Simulation summary

## ScOI [C2/m]
HSE06+D3 results
total magnetic moment per atom: 0.00 μB per atom

## monoclinic Sr2BiCuO6 [#12]
r²SCAN results
total magnetic moment per atom: 0.00 μB per atom

## monoclinic TlCu3Se2 [#12]
r²SCAN results
total magnetic moment per atom: 0.00 μB per atom

## monoclinic NaGe2N3 [#9]
r²SCAN results
total magnetic moment per atom: 0.00 μB per atom